Within DFT-PBEsol, HgCdSTe (space group R3m) (+0.75% (10-10) biaxial strain) is found to have an average volume per atom of 29.6 Å³/atom.
SnSiGe2 (space group Fmm2) (+2% (001) biaxial strain) was studied in GFN1-xTB (tight binding), where its strain energy equals 4.499 meV/atom and its mean biaxial stress (tension positive) equals 1.176 GPa.
W2V2SeTe7 (space group P3m1) was studied in MACE-MPA-0 (machine-learned potential) (remark: doubtful: it includes the strain energy of another functional's geometry), where its enthalpy of formation equals -0.24 eV atom⁻¹.
Within DFT-PBE, AlPb2NbO6 (space group I4mm) (Amm2 order with 100% unlike pairs) is found to have an E − E(Pmm2 ordering) of -8.396 meV/atom, a Hill shear modulus of 86.81 GPa, a Hill-averaged Young's modulus of 222.4 GPa, a highest phonon frequency at q = 0 for the cell used in the calculation of 775.3 cm^-1, a Hill-averaged Poisson ratio of 0.281 and a longitudinal sound speed in the polycrystalline material of 5.804 km/s.
Within DFT-PBEsol, strontium iridium sulfide (Sr3Ir2S7) (space group C2/m) is found to have a DOS near EF (about ±0.4 eV) of 0.494 states/eV per atom.
An ultrathin sheet of In2SeS (uniaxial strain of +4% in the sheet plane, transverse to the shortest primitive vector) was studied in DFT-PBEsol (remark: without LO-TO splitting), where its maximum zone-center phonon frequency (no LO-TO splitting) equals 281 cm^-1.
Li2Ca4ZnCd (space group R-3m) was studied in DFT-PBE, where its average volume per atom equals 27.5 Å³/atom.
SnGe5Si2 (space group R3m) (+1.5% biaxial strain in the (0001) plane) was studied in DFT (LDA), where its DOS near EF (about ±0.2 eV) equals 0.027 states/eV per atom, its strain energy equals 5.052 meV/atom and its mean biaxial stress (tension positive) equals 2.389 GPa.
Within MACE-MPA-0 (machine-learned potential), mercury zinc sulfide (HgZn2S3) (space group P63mc) is found to have a Hill shear modulus of 23.05 GPa, a Hill-averaged Young's modulus of 61.26 GPa, a c11 of 89.44 GPa, a c12 of 46.12 GPa, a c13 of 37.42 GPa and a c33 of 118.0 GPa.
Within LAK, tungsten molybdenum selenide (W3MoSe8) (space group Cmcm) (remark: doubtful: it includes the strain energy of another functional's geometry) is found to have an enthalpy of formation of -0.51 eV atom⁻¹.
lead tin telluride (Pb6SnTe7) (space group R-3) was studied in DFT-PBE, where its c33 equals 58.90 GPa, its c44 equals 38.85 GPa, its Hill-averaged Poisson ratio equals 0.232, its longitudinal sound speed in the polycrystalline material equals 3.083 km/s, its aggregate shear-wave velocity VS equals 1.820 km/s and its elastic-constant Debye temperature TD equals 183.3 K.
Within PET-OMat-S (machine-learned potential), In3Al2As3P2 (space group R3m) is found to have an enthalpy of formation of -0.32 eV atom⁻¹.